DFT results

rock-salt MgSe, Nb_Mg, site fraction 1/16; GGA-PBEsol; total magnetic moment per cell 2.998 μ_B; largest on-site spin moment 1.862 μ_B
Mn2InTaO6 (R3), neutral Ta-on-In antisite, 40-atom cell; TM (remark: doubtful); total magnetic moment per cell 8 μ_B; largest on-site spin moment 4.381 μ_B
tetragonal Pb3O4, Rh_Pb (6-fold site), site fraction 1/12; DD-r²SCANH; total magnetic moment per cell 1 μ_B; largest on-site spin moment 0.599 μ_B
trigonal Cs2LiRhCl6 (No. 164), S_Cl, site fraction 1/18; GGA-PBEsol; total magnetic moment per cell 1 μ_B; largest on-site spin moment 0.406 μ_B
Mg2ScNbO6 (R3), P substituting for O (site 1 of 2), 1 in 24; AM05; total magnetic moment per cell 1 μ_B; largest on-site spin moment 0.608 μ_B
Cs3Li3As2 (R-3m), neutral Cs vacancy (18-fold site), 32-atom cell; GGA-PBEsol (remark: doubtful: the moment doesn't fit the electron count, so bands are partly filled on this k-mesh); total magnetic moment per cell 0.689 μ_B; largest on-site spin moment 0.039 μ_B
monoclinic Li2BaSiSSe3 (No. 8), Br_Se (site 1 of 2), site fraction 1/12; SOGGA; total magnetic moment per cell 0.997 μ_B; largest on-site spin moment 0.232 μ_B
LiZrCoGe (F-43m), neutral Ge-on-Li antisite, 32-atom cell; r²SCAN+rVV10; total magnetic moment per cell 1 μ_B; largest on-site spin moment 0.217 μ_B
MgIn2O4 (Imma), Ag substituting for Mg, 1 in 4; PBEsol+D3(BJ) (remark: doubtful); total magnetic moment per cell 0.111 μ_B; largest on-site spin moment 0.050 μ_B
KTlTe2 (I4/mcm), As substituting for Te, 1 in 16; PBEsol+SOC (remark: doubtful: the moment doesn't fit the electron count, so bands are partly filled on this k-mesh); total magnetic moment per cell 0.697 μ_B; largest on-site spin moment 0.216 μ_B; magnitude of the largest atomic orbital magnetic moment 0.014 μ_B
LiTaCoGa (F-43m), Mo substituting for Ta, 1 in 8; LDA (remark: doubtful: the moment doesn't fit the electron count, so bands are partly filled on this k-mesh); total magnetic moment per cell 0.512 μ_B; largest on-site spin moment 0.173 μ_B
tetragonal ScGa3Al2N6 (No. 115), neutral V_Al, 48-atom supercell; BEEF-vdW; total magnetic moment per cell 1 μ_B; largest on-site spin moment 0.340 μ_B
ZnAl2O4 spinel (Fd-3m), Ag substituting for Al, 6.25% Ag; r²SCAN+D4; total magnetic moment per cell 2 μ_B; largest on-site spin moment 0.772 μ_B
tetragonal Na2TlNbO4 (No. 121), Sn_Nb, site fraction 1/4; LDA; total magnetic moment per cell 1 μ_B; largest on-site spin moment 0.137 μ_B
In2Ga5PAs6 (R3m), neutral As interstitial, 42-atom cell; r²SCAN (remark: doubtful); total magnetic moment per cell 0.333 μ_B; largest on-site spin moment 0.058 μ_B
trigonal W2CrS4Se2 (No. 156), neutral Cr_i, 36-atom supercell; rVV10 (remark: doubtful: the moment doesn't fit the electron count, so bands are partly filled on this k-mesh); total magnetic moment per cell 5.125 μ_B; largest on-site spin moment 3.776 μ_B
orthorhombic perovskite CaTiO3, Bi_Ti, site fraction 1/8; r²SCAN (remark: doubtful: the moment doesn't fit the electron count, so bands are partly filled on this k-mesh); total magnetic moment per cell 0.778 μ_B; largest on-site spin moment 0.127 μ_B
InGa5P4As2 (Cm), neutral Ga vacancy (site 3 of 5), 36-atom cell; AM05 (remark: doubtful); total magnetic moment per cell 0.328 μ_B; largest on-site spin moment 0.129 μ_B
Sr3Ga3Si2SbO14 (P321), Cd substituting for Ga, 16.7% Cd; N12; total magnetic moment per cell 1 μ_B; largest on-site spin moment 0.201 μ_B
cubic Cs3TeO4F (No. 215), Cl_O, site fraction 1/16; r²SCAN+D3(BJ); total magnetic moment per cell 1 μ_B; largest on-site spin moment 0.236 μ_B
monoclinic Ca2LaRuO6 (No. 7), Sr_Ca (6-fold site), site fraction 1/8; r²SCAN (remark: not the ground state); total magnetic moment per cell 12 μ_B; largest on-site spin moment 1.809 μ_B
monoclinic MgMnCo3O8 (No. 5), neutral He_i, 26-atom supercell; GGA-PBEsol; total magnetic moment per cell 8.001 μ_B; largest on-site spin moment 2.660 μ_B
cubic NiTl2OsO6 (No. 225), In_Ni, site fraction 1/4; r²SCAN (remark: not the ground state); total magnetic moment per cell 6.985 μ_B; largest on-site spin moment 1.754 μ_B
tetragonal In5Al2As7 (No. 119), neutral V_As (site 3 of 4), 28-atom supercell; GGA-PBEsol (remark: doubtful); total magnetic moment per cell 0.407 μ_B; largest on-site spin moment 0.039 μ_B